We ran r2SCAN on orthorhombic Zr3S4 (Amm2) and found that its magnetic moment is 0.00 μ_B/atom.

When monoclinic Cd3Te2Se (Cc) is calculated with HSE06, the magnetic moment is 0.00 μ_B/atom.

When trigonal ordered CdTe0.8Se0.2 (P3m1) is calculated with r²SCAN+rVV10, the magnetic moment is 0.00 μ_B/atom.

When orthorhombic Ba2GaGe (Amm2) is calculated with r2SCAN, the magnetic moment is 0.00 μ_B/atom.

When orthorhombic Au3PTe4 (Pmn21) is calculated with r²SCAN+rVV10, the magnetic moment is 0.00 μ_B/atom.

When hexagonal TiPdGe (P-62m) is calculated with r2SCAN, the magnetic moment is 0.00 μ_B/atom.

We ran r²SCAN+rVV10 on monoclinic ordered CuAlTe1.5Se0.5 (C2) and found that its magnetic moment is 0.00 μ_B/atom.

When hexagonal Na3Ca4(PO4)3(TeO3) (P63) is calculated with r2SCAN, the magnetic moment is 0.00 μ_B/atom.